[PBEsol at r²SCAN's lattice] diamond cubic silicon (space group No. 227), defect pair of a substitutional C atom and a substitutional Au atom, charge state -1, C_3v symmetry: average distance between the defect C and its 3 neighbouring Si atoms in a supercell of 64 lattice sites sampled at a single k-point = 1.932 Å